| Formula | Case | Functional | Remark | Nuclear quadrupole coupling constant C_Q of ⁶⁷Zn [MHz] | Quadrupolar asymmetry parameter ηQ |
|---|---|---|---|---|---|
| InGaZnO4 (amorphous, low density, 5.53 g/cm³) | Zn atom (with a share of the trapped electrons; neighbours O at 1.93 and 1.97 Å; nearest metal Ga at 2.34 Å; 1.66 Å from the defect) at an O vacancy (charge 0; the missing O was bonded to 2 Ga and 3 Zn; nearest metals Zn at 1.7 Å, Ga at 1.7 Å, Ga at 2.3 Å, Zn at 2.4 Å and Zn at 2.5 Å) | LAK on r2SCAN geometries | such values missed their lab check; a learned potential made the glass | 48.0 | 0.66 |